Simulation summary

an O vacancy near the interface of amorphous HfO2 on amorphous In2O3, 0.6 Å into the amorphous In2O3 from interface 1
functional: HSE06
remark: one site in one model; shallow levels aren't counted; a lower structure may be missing
stable defect charge from VBM to CBM of amorphous In2O3: 2 e